{"compound": "diamond cubic Si", "space_group": "Fd3̄m, cubic", "system": "bismuth-sulfur pair (Bi_Si–S_Si), most stable geometry for each charge state", "method": "HSE06", "lowest principal value of the elastic dipole (positive if it expands the crystal) (charge 0) [eV]": 4.4, "middle principal value of the elastic dipole (positive if it expands the crystal) (charge 0) [eV]": 4.4, "highest principal value of the elastic dipole (positive if it expands the crystal) (charge 0) [eV]": 13.1}
{"compound": "ferroelectric orthorhombic HfO₂", "system": "titanium-hydrogen pair (Ti_Hf–Hᵢ), most stable geometry for each charge state", "method": "r²SCAN", "remark": "the supercell may bias an open shell's anisotropy; not checked against measurements", "lowest principal value of the elastic dipole (positive if it expands the crystal) (charge -2, Fermi level at the valence band top) [eV]": -2.3, "middle principal value of the elastic dipole (positive if it expands the crystal) (charge -2, Fermi level at the valence band top) [eV]": 6.6, "highest principal value of the elastic dipole (positive if it expands the crystal) (charge -2, Fermi level at the valence band top) [eV]": 10.1}
{"compound": "α-quartz SiO₂", "system": "fluorine-tin pair (F_O–Sn_Si), most stable geometry for each charge state", "method": "r²SCAN", "remark": "the supercell may bias an open shell's anisotropy; not checked against measurements", "lowest principal value of the elastic dipole (positive if it expands the crystal) (charge 0) [eV]": 3.9, "middle principal value of the elastic dipole (positive if it expands the crystal) (charge 0) [eV]": 7.5, "highest principal value of the elastic dipole (positive if it expands the crystal) (charge 0) [eV]": 9.8}
{"compound": "4H-SiC", "system": "aluminum-aluminum pair (Al_Si–Al_Si), most stable geometry for each charge state", "method": "r²SCAN", "remark": "not checked against measurements", "lowest principal value of the elastic dipole (positive if it expands the crystal) (charge -1, Fermi level at the valence band top) [eV]": 1.8, "middle principal value of the elastic dipole (positive if it expands the crystal) (charge -1, Fermi level at the valence band top) [eV]": 12.5, "highest principal value of the elastic dipole (positive if it expands the crystal) (charge -1, Fermi level at the valence band top) [eV]": 16.1}